Computed values

* D022 VAl3 [I4/mmm], Re substituting for Al (site 2 of 2), 1 in 27: r2SCAN-L ΔE$_{sub}$ 1.48 eV
* TiSi$_2$ [P3$_2$12, no. 153], Ni-for-Ti substitution, 1 out of 9: r2SCAN+rVV10 ΔE$_{sub}$ 2.01 eV
* Hf$_2$TaS$_4$Se$_2$ [P$\bar{3}$m1, no. 164], Cl-for-S substitution (site 2 of 2), 1 out of 16: DFT-LDA (remark: doubtful: it includes the strain energy of another functional's geometry) ΔE$_{sub}$ -0.39 eV
* damiaoite (PtIn$_2$), Na-for-Pt substitution, 1 out of 8: r2SCAN+rVV10 ΔE$_{sub}$ 2.91 eV
* Ba$_2$LaNbO$_6$ [C2/m, no. 12], Sb-for-Nb substitution, 1 out of 4: r2SCAN+rVV10 ΔE$_{sub}$ 4.23 eV
* SrRuCoAs2 [I-4m2], Ba substituting for Sr, 1 in 5: r2SCAN+SOC ΔE$_{sub}$ -0.06 eV
* pyrite-type PbO$_2$, C-for-O substitution, 1 out of 16: r2SCAN+rVV10 ΔE$_{sub}$ 3.84 eV
* Cs$_2$SrSn$_2$S$_4$ [C2/m, no. 12], Tl-for-Sn substitution, 1 out of 6: r2SCAN meta-GGA ΔE$_{sub}$ 0.38 eV
* Ti$_3$Ir$_2$Sn$_3$ [P$\bar{6}$2m, no. 189], W-for-Ti substitution, 1 out of 9: SCAN+rVV10 (remark: doubtful: it includes the strain energy of another functional's geometry) ΔE$_{sub}$ 2.41 eV
* Sc$_4$Ga$_3$Si [Pmm2, no. 25], Ge-for-Si substitution, 1 out of 4: r2SCAN+SOC (remark: doubtful: it includes the strain energy of another functional's geometry) ΔE$_{sub}$ -0.16 eV
* In$_5$AlP$_3$Sb$_3$ [Cm, no. 8], Sn-for-Sb substitution (next to 4 In), 1 out of 9: HSE06 hybrid DFT (remark: doubtful: it includes the strain energy of another functional's geometry) ΔE$_{sub}$ 1.22 eV
* Zr$_4$FeNi [I422, no. 97], Cu-for-Ni substitution, 1 out of 4: DFT (PBEsol) ΔE$_{sub}$ 0.68 eV
* LuCuIn [P31m, no. 157], Zr-for-Lu substitution, 1 out of 9: r2SCAN+rVV10 (remark: doubtful: it includes the strain energy of another functional's geometry) ΔE$_{sub}$ 0.49 eV
* Ir$_2$CoGa$_4$ [R$\bar{3}$m, no. 166], Ru-for-Ir substitution, 1 out of 8: PET-OMat-S (machine-learned potential) ΔE$_{sub}$ 0.63 eV
* CrTi$_3$C$_2$N$_2$ [P4mm, no. 99], P-for-C substitution (next to 1 Cr and 5 Ti), 1 out of 8: TM (remark: doubtful: it includes the strain energy of another functional's geometry) ΔE$_{sub}$ 1.83 eV
* Ca$_2$Zn$_2$In [P4/mbm, no. 127], Pb-for-In substitution, 1 out of 6: optPBE-vdW (remark: doubtful: it includes the strain energy of another functional's geometry) ΔE$_{sub}$ 0.00 eV
* NbCu$_2$Zn$_3$ [P4/mmm, no. 123], Li-for-Zn substitution (14-fold site), 1 out of 12: r2SCAN+SOC (remark: doubtful: it includes the strain energy of another functional's geometry) ΔE$_{sub}$ 0.06 eV
* beta-MgMoO$_4$, Pd-for-Mo substitution (site 2 of 2), 1 out of 4: AM05 (remark: doubtful: it includes the strain energy of another functional's geometry) ΔE$_{sub}$ 10.94 eV
* Pd$_5$Al$_3$ [Pbam, no. 55], Sn-for-Al substitution (8-fold site), 1 out of 12: mBEEF (remark: doubtful: it includes the strain energy of another functional's geometry) ΔE$_{sub}$ 1.66 eV
* Cu$_2$NiZnTe$_4$ [I$\bar{4}$2m, no. 121], Cr-for-Cu substitution, 1 out of 8: PET-OMat-S (machine-learned potential) ΔE$_{sub}$ 0.37 eV
* CsKSb$_3$ [Fmmm, no. 69], Sr-for-K substitution, 1 out of 6: OFR2 (remark: doubtful: it includes the strain energy of another functional's geometry) ΔE$_{sub}$ -0.94 eV
* W$_2$AgCuAl$_8$ [P312, no. 149], Zr-for-W substitution (next to 9 Al and 3 Cu), 1 out of 6: r2SCAN meta-GGA ΔE$_{sub}$ -0.57 eV
* L21 NbCo$_2$Al, vanadium-for-Nb substitution, 1 out of 8: r2SCAN meta-GGA ΔE$_{sub}$ 0.24 eV
* Ti$_5$In$_{11}$ [P4mm, no. 99], Zn-for-In substitution (site 6 of 7), 1 out of 22: DFT (PBEsol) ΔE$_{sub}$ 0.02 eV
* Sn3GeO8 [Pmmm], F substituting for O (site 4 of 4), 1 in 16: PBEsol+D3(BJ) (remark: doubtful: it includes the strain energy of another functional's geometry) ΔE$_{sub}$ 0.01 eV
* Ca$_2$Ni$_3$ZnSi$_4$ [C222, no. 21], Pt-for-Ni substitution (4-fold site), 1 out of 9: HSE06 hybrid DFT ΔE$_{sub}$ -1.30 eV
* Si2GeSn [Ama2], P substituting for Ge, 1 in 8: HSE06 hybrid DFT (remark: doubtful: it includes the strain energy of another functional's geometry) ΔE$_{sub}$ 0.54 eV
* pyrite-type PtP$_2$ [Pa$\bar{3}$, no. 205], Ni-for-Pt substitution, 1 out of 8: SCAN (remark: doubtful: it includes the strain energy of another functional's geometry) ΔE$_{sub}$ 1.65 eV
* Ba2AgO3 [Immm], Cl substituting for O (next to 2 Ag), 1 in 15: DFT (PBEsol) ΔE$_{sub}$ 1.36 eV
* Eu2Sn2O7 [Fd-3m], N substituting for O (next to 4 Eu), 1 in 28: r2SCAN meta-GGA (remark: doubtful: it includes the strain energy of another functional's geometry) ΔE$_{sub}$ 5.38 eV
* ZrSe3 [P21/m], Ni substituting for Se (site 2 of 3), 1 in 24: HSE06 hybrid DFT (remark: doubtful: it includes the strain energy of another functional's geometry) ΔE$_{sub}$ 0.87 eV
* VCo3 [Pm-3m], Pd substituting for Co, 1 in 24: r2SCAN meta-GGA ΔE$_{sub}$ 0.29 eV